Calculated properties

formula & functional & remark & single-path hopping rate in the most favourable direction at 25 °C [s⁻¹] & single-path hopping rate in the most favourable direction at 100 °C [s⁻¹] & single-path hopping rate in the most favourable direction at 250 °C [s⁻¹] & single-path hopping rate in the most favourable direction at 400 °C [s⁻¹] \\
\hline
single Mo adatom on Cu(111) with Bi in a quarter of its top layer & transition-state theory on PBEsol with r2SCAN+rVV10's prefactor & not checked against measurements; the adatom is metastable, as it's lower once it enters or rearranges the surface; functionals disagree on its spin; the added element's arrangement is assumed & 61 & 8100 & 2.1e+06 & 4.6e+07 \\